Q: What does r2SCAN+U+rVV10 give for V3O7 (P1)?
A: The mean V Bader volume is 7.5 Å^3 and the mean O Bader volume is 16.1 Å^3.

Task: estimate the DFT-r2SCAN result for Ba3Pd4In2 (C2/m).
Answer: barium 5p occupation number per atom 6.0, occupied Ba 5p band center relative to the Fermi level -13.97 eV, palladium 4d occupation number per atom 9.5, occupied Pd 4d band center relative to the Fermi level -2.76 eV, indium 5s occupation number per atom 1.4 and occupied In 5s band center relative to the Fermi level -5.63 eV

Task: estimate the r2SCAN+rVV10 result for C2H12F5N6Sb (C2/m).
Answer: electron effective mass 1.30 m0

Task: estimate the DFT-r2SCAN result for calcium ferrite-type CaAl2O4 (Pnma).
Answer: splitting of the top two valence bands 0.00 eV